crystal  symmetry  system  method  remark  result
NiSi2  Fm-3m  -3% uniaxial strain along [110], other dimensions held  GFN1-xTB (tight binding)  -  E(ε) − E(0) 5.524 meV atom⁻¹; uniaxial stress (tension positive) -4.102 GPa
orthorhombic Ni<sub>4</sub>B<sub>3</sub>  -  -  DFT-r2SCAN  -  longest Ni–X distance (X = first-shell neighbor) 2.607 Å
monoclinic MgFeF<sub>5</sub>  C2/c  -  PBE+U  -  cell length a 8.568 Å; lattice parameter b 6.181 Å; c lattice constant 7.540 Å; interaxial angle β in the conventional cell 116.7 °
rhombohedral ordered AlAs<sub>0.5</sub>Sb<sub>0.5</sub>  R3m  +0.8% biaxial strain in the (0001) plane  PET-OMat-S+D3(BJ) (machine-learned potential)  -  lowest q = 0 optical phonon frequency ν<sub>opt</sub> (minus sign if imaginary) 54.50 1/cm
trigonal K<sub>5</sub>LiF<sub>6</sub>  P-3m1  -  DFT-r2SCAN  doubtful: it includes the strain energy of another functional's geometry  E<sub>form</sub> -2.9 eV atom⁻¹
L12 Pt<sub>3</sub>Sn  Pm-3m  -  DFT-PBEsol  -  average DOS within approximately ±0.2 eV of the Fermi level 0.301 states/eV per atom; mean Fermi speed 2.990 10⁵ m/s
Cd2MnS2Se  P3m1  -  DFT (LDA)  not the ground state  theoretical energy band gap 0.3 eV
In2Al2N3Sb  P3m1  -  r2SCAN+D3(BJ)  -  mean atomic volume 16 A^3/atom
trigonal ordered Na<sub>0.75</sub>Li<sub>0.25</sub>S  P-3m1  +2.4% biaxial strain in the (0001) plane, other dimensions held  DFT (LDA)  doubtful  hole conductivity effective mass (directional harmonic mean) 1.143 m_0
GeSiO4  I-4  -  DFT-PBE  -  theoretical energy band gap 4.6 eV
BiTi2SbO6  Cm  -  SCAN  -  magnetic moment per atom 0.2 μB/atom
hexagonal TaMo<sub>2</sub>N<sub>3</sub>  P6<sub>3</sub>/mmc  -  PET-MAD-S 1.6 (machine-learned potential)  -  lowest q = 0 optical phonon frequency ν<sub>opt</sub> (minus sign if imaginary) 71.96 1/cm
Si6GeC5  P31m  +3% uniaxial strain along [11-20]  LAK  -  electron band mass 0.33 m_0
tetragonal Ca<sub>2</sub>ZnH<sub>6</sub>  I4/mmm  -  DFT-PBEsol  doubtful  hole conductivity effective mass (directional harmonic mean) 0.289 m_0
orthorhombic AlTaO<sub>2</sub>Se<sub>2</sub>  Cmmm  -  PET-OMat-S (machine-learned potential)  without LO-TO splitting  highest-frequency Γ mode without LO–TO splitting 569 1/cm
Li2AsPS6  Cm  +1% biaxial strain in the (100) plane  PET-OMat-S+D3(BJ) (machine-learned potential)  -  mean atomic volume 20 A^3/atom
orthorhombic MoVC<sub>2</sub>  Pmma  +1.5% biaxial strain in the (010) plane, other dimensions held  vdW-DF-cx  -  average DOS within approximately ±0.2 eV of the Fermi level 0.627 states/eV per atom
orthorhombic GeSi<sub>2</sub>N<sub>4</sub>  Imma  +1.6% biaxial strain in the (001) plane  GFN1-xTB (tight binding)  -  electron band mass 0.36 m_0
orthorhombic W<sub>2</sub>MoO<sub>9</sub>  Cmmm  -  PW91  -  mean atomic volume 14 A^3/atom
Sb2Te3  -  sheet, -1% biaxial strain in its plane  DFT-r2SCAN  -  electron affinity (EA) 4.1 eV
rhombohedral LiMnS<sub>2</sub>  R-3m  -2.25% biaxial strain in the (10-10) plane  PET-OMat-S (machine-learned potential)  not the ground state  mean atomic volume 16 A^3/atom
ZrW2TiSi4  Pm  -  DFT-PBE  -  shortest W nearest-neighbour distance 2.573 Å; longest W–X distance (X = first-shell neighbor) 2.702 Å
Ce3Ga  Pm-3m  at 0.5 GPa  MACE-MPA-0 (machine-learned potential)  -  mean atomic volume 25 A^3/atom
tetragonal YScInN<sub>3</sub>  I4mm  -2% biaxial strain in the (100) plane  DFT-PBE  doubtful  ε<sub>s</sub> 103